| Compound | Space group | Functional | Result | experiment |
|---|---|---|---|---|
| MnCuTeSe | R3m, no. 160 | r²SCAN+rVV10 | ω_p 2.75 eV; r.m.s. Fermi speed 3.99 ×10⁵ m/s; λ × ρ_0 28.1 ×10⁻¹⁶ Ω m²; ω_p,min 2.13 eV; largest principal plasma frequency 3.02 eV; best-axis ρλ 23.6 ×10⁻¹⁶ Ω m² | - |
| GaCo3Y2 | P6_3/mmc, no. 194 | r²SCAN | site-averaged Co spin moment (incl. induced contributions) 1.32 μB | - |
| CuNiMg4La2 | Amm2, no. 38 | r²SCAN | width of the hyperbolic region 0.00 eV; mean interband ε″ (800–2500 nm) 38 | - |
| Hf2InAl | P4/mmm | r²SCAN | mean Hf Bader volume 18.3 Å3; mean In Bader volume 24.3 Å3; mean Al Bader volume 18.9 Å3 | - |
| y-YPS | - | r²SCAN | bandgap pressure coefficient α_P 23.0 meV/GPa; calculated bandgap volume deformation potential α_V -2.89 eV; calculated hydrostatic deformation potential of the lowest direct gap (dE/d ln V) -2.89 eV; incompressibility K 126 GPa | Y2Si2O7 (γ, P21/c): bulk modulus 112 GPa (ceramic) |
| AgRuScY | P4mm, no. 99 | r²SCAN | V/N 20 Å^3/atom | - |
| Tl3FrCl8 | P-3m1, no. 164 | r²SCAN+rVV10 | nearest-neighbour bond length d(Tl–Cl) 2.43 Å; nearest-neighbour bond length d(Fr–Cl) 3.57 Å | - |
| La4AsTe2Se | P2/m, no. 10 | r²SCAN+rVV10 | optical reflectivity R at 450 nm 23 %; optical reflectivity R at 550 nm 19 %; optical reflectivity R at 633 nm 12 %; optical reflectivity R at 650 nm 11 % | - |